First-principles data

Formula  Symmetry  Functional  Density of states within about 0.2 eV of the Fermi level [states/eV per atom]
Au₂In₂Sb  No. 156  HLE17  0.389